transition-state theory on ωB97M-V//PBE0-D3(BJ) predicts that the gas-phase reaction Ru(Me-amd)3 + H2O → Ru(OH)(Me-amd)2 + HMe-amd (Me-amd: N,N'-dimethylacetamidinato) (remark: not checked against measurements; the saddle lies below the separated products; the barrier from the reactants' complex may be much higher) has a log10 k_eff (s⁻¹) per molecule at 100 Pa co-reactant pressure and 200 °C of -0.6, a log10 k_eff (s⁻¹) per molecule at 100 Pa co-reactant pressure and 300 °C of 0.8 and a log10 k_eff (s⁻¹) per molecule at 100 Pa co-reactant pressure and 400 °C of 1.2.
transition-state theory on ωB97M(2)//PBE0-D3(BJ) gives the gas-phase reaction Rh(Me-amd)(C2H4)2 + NH3 → Rh(NH2)(C2H4)2 + HMe-amd (Me-amd: N,N'-dimethylacetamidinato) (remark: not checked against measurements; the saddle lies below the separated products; the barrier from the reactants' complex may be much higher) a log10 k_eff (s⁻¹) per molecule at 100 Pa co-reactant pressure and 400 °C of -2.2.
transition-state theory on CCSD(T)//PBE0-D3(BJ) gives the gas-phase reaction RuBr3 + SiH4 → RuHBr2 + SiH3Br (remark: not checked against measurements; the program warned about an electronic state; oxidative addition wasn't searched) a log10 k_eff (s⁻¹) per molecule at 100 Pa co-reactant pressure and 200 °C of 2.3, a log10 k_eff (s⁻¹) per molecule at 100 Pa co-reactant pressure and 300 °C of 2.4 and a log10 k_eff (s⁻¹) per molecule at 100 Pa co-reactant pressure and 400 °C of 2.5.
transition-state theory on PBE0-D3(BJ) gives the gas-phase reaction In(iPr-amd)3 + H2O → In(OH)(iPr-amd)2 + HiPr-amd (iPr-amd: N,N'-diisopropylacetamidinato) (remark: not checked against measurements; the saddle lies below the separated products; the barrier from the reactants' complex may be much higher) a log10 k_eff (s⁻¹) per molecule at 100 Pa co-reactant pressure and 200 °C of 1.0, a log10 k_eff (s⁻¹) per molecule at 100 Pa co-reactant pressure and 300 °C of 1.2 and a log10 k_eff (s⁻¹) per molecule at 100 Pa co-reactant pressure and 400 °C of 1.3.